DFT results

At the HSE06-D3(BJ)//r2SCAN+rVV10 level, the reaction S-H* + AlMe3 → S-AlMe2* + CH4 (first ligand exchange) on zinc-blende ZnS(110) at full H2S coverage (one per top Zn), one third dissociatively adsorbed as SH and H (A = 1.22 nm² per surface cell) (remark: not checked against measurements; the reference surface relaxed to a lower form) shows an adsorption energy before reaction, E(adsorbed) − E(separated) of -1.07 eV, a ΔE_rxn from the separated reactants to the separated products of -2.60 eV, an E(adsorbed products) − E(separated reactants), before desorption of -2.80 eV and a desorption energy of the gaseous product of 0.20 eV.